Simulation summary

wurtzite-derived Zn<sub>2</sub>PN<sub>3</sub>(100) slab by band alignment in G0W0 (on r2SCAN's bands) => electron affinity by G0W0 2.08 eV
monoclinic BeAlH<sub>5</sub>(101) slab (space group P2<sub>1</sub>) by G₀W₀@r2SCAN, with the vacuum from r2SCAN => electron affinity by G0W0 2.50 eV, ionisation energy by G0W0 at the most stable face 8.92 eV
orthorhombic La<sub>3</sub>InO<sub>6</sub>(110) slab (space group Cmc2<sub>1</sub>) by G₀W₀@r2SCAN, with the vacuum from r2SCAN => electron affinity by G0W0 1.55 eV, ionisation energy by G0W0 at the most stable face 6.23 eV
rhombohedral Sr<sub>6</sub>CdHf(BO<sub>3</sub>)<sub>6</sub>(11-20) slab (space group R-3) by G₀W₀@r2SCAN, with the vacuum from r2SCAN (remark: about 1.6 eV more on a face of like energy) => electron affinity by G0W0 -0.93 eV, ionisation energy by G0W0 at the most stable face 6.10 eV